We ran hybrid DFT (HSE06) on a C–Au defect pair (C(Si)–Au(Si)) in c-Si (charge -1, spin 1, about C3v symmetry, nucleus: Si with 4 Si at 2.35 to 2.38 Å, 5.51 Å from the atom with the most spin, mean of 3 alike) (remark: the isotropic part lacks core polarization) and found that its smallest-magnitude principal value of the ²⁹Si hyperfine tensor is -4.01 MHz, its ²⁹Si hyperfine parameter A2 (principal values ordered by magnitude) is -4.02 MHz and its ²⁹Si A-tensor eigenvalue of greatest magnitude is -5.51 MHz.